## Cu (Fm-3m), solute Ag on the (100) surface, unreconstructed, with the step along [011], on the vicinal (9 -1 1) surface with terraces 11.4 Å wide, one Ag per 7.6 Å of step, with Ag in place of a top-layer Cu atom in the terrace's middle
PBEsol results
remark: converged only to about 0.04 eV
ΔΦ relative to the clean surface: -0.01 eV

## hexagonal gallium nitride, N-site O next to N-site F, charge +1, atom: Ga with 2 N at 2.00 Å, 1 O at 2.11 Å, 1 F at 2.43 Å and 1 Ga at 2.70 Å, 2.1 Å from the defect
r2SCAN results
QTAIM atomic charge of Ga in the ground state: 1.08 e
change in Ga Bader charge relative to the perfect crystal: -0.53 e

## 4-layer stack of H-MoTe2 in AbA BcB CbC AcA stacking, site letters run upward through the stack, cations lowercase and anions uppercase
r2SCAN+rVV10 results
remark: not checked against measurements
ΔV (electrostatic potential averaged over atomic sites, layer 2 − layer 1, counted from the bottom): -43.0 mV
charge transfer (CT) in electrons from lower layer 1 to upper layer 2: 1.43 ×10¹² cm⁻²
ΔV (electrostatic potential averaged over atomic sites, layer 3 − layer 2, counted from the bottom): 0.0 mV
charge transfer (CT) in electrons from lower layer 2 to upper layer 3: 0.00 ×10¹² cm⁻²
ΔV (electrostatic potential averaged over atomic sites, layer 4 − layer 3, counted from the bottom): 43.0 mV
charge transfer (CT) in electrons from lower layer 3 to upper layer 4: -1.43 ×10¹² cm⁻²

## reaction Ir(cod)* → Ir* + cod* on Al/Ir-terminated IrAl(110), cod: 1,5-cyclooctadiene
r2SCAN+rVV10//rev-vdW-DF2 results
remark: the same calculation in rev-vdW-DF2 missed its lab check; a much lower path may exist; DFT didn't follow the whole path
activation energy from the adsorbed reactant: 2.60 eV

## gas-phase dissociative ionization e⁻ + PtMe(cod) → PtMe⁺ + cod + 2 e⁻, cod: 1,5-cyclooctadiene
PBE0-D3(BJ)//ωB97X-D3(BJ) results
remark: not checked against measurements; lacks the spin-orbit correction
thermochemical threshold at 0 K: 11.26 eV

## reaction Al(Me-amd)(CH3)* → Al(Me-amd)* + CH3* on Rh(111), Me-amd: N,N'-dimethylacetamidinate
RPBE//rev-vdW-DF2 results
remark: no saddle, as the path falls straight to the products; the top lies below the separated reactants or products
E_max(proposed path) − E(adsorbed reactant): -0.10 eV

## charge-compensated Sr-doped tetragonal ZrO2 (P42/nmc) with Sr on 6.25% of cation sites and vacancies on 3.12% of O sites, polar-phase (001) in-plane lattice, ε_∥ = 0%, this phase in its lowest-energy epitaxial orientation, single quasirandom Zr30Sr2O62 supercell
r2SCAN+rVV10 results
remark: the tetragonal cell is distorted, and is tetragonal only on average
crystallographic density: 5.892 g/cm³
effective infrared-active mode frequency: 235 cm⁻¹

## gaseous YCl2(OEt)⁻, doublet, anion of: dichloro(ethoxo)yttrium
ωB97X-D3(BJ) results
net atomic charge of yttrium in the Hirshfeld scheme: 0.20 e
charge on each chlorine atom by Hirshfeld partitioning: -0.41 e
Hirshfeld charge on the ethoxy ligand: -0.38 e
Hirshfeld ρ_s(Y): 0.93
Hirshfeld spin on each Cl: 0.02
Hirshfeld spin population on the ethoxy ligand: 0.03